r2SCAN on r2SCAN+rVV10 geometries run on a-Al₂O₃ with OH coverage of 7.2 nm⁻², C atom (in a molecule with no bond to the surface; bonded to 3 H and C; one of 4 alike) of intact adsorbed SiH3(NiPr2), coverage 0.90 per nm² (remark: one small patch, and a learned potential made the glass; the surface is metastable, as it has a lower form) finished: ground-state q_Bader(C) = -0.02 e, Bader charge on core-ionised C, counting the hole's positive charge = -1.10 e, adsorbate Bader electron gain in the core-hole state (overstates charge transfer) = 0.07, highest minus lowest initial-state C 1s core-level shift (CLS) among like atoms = 0.19 eV
r2SCAN on r2SCAN+rVV10 geometries run on Ru(0001)-p(2×2)-O (θ = 1/4, hcp sites), C atom (bonded to H, 2 C and Ni; one of 4 alike) of intact adsorbed NiCp2, coverage 0.99 per nm² (remark: partly dissociated, with a bond stretched by over 18%) finished: ground-state q_Bader(C) = -0.04 e, Bader charge on core-ionised C, counting the hole's positive charge = -1.24 e, adsorbate Bader electron gain in the core-hole state (overstates charge transfer) = 0.84, highest minus lowest initial-state C 1s core-level shift (CLS) among like atoms = 0.11 eV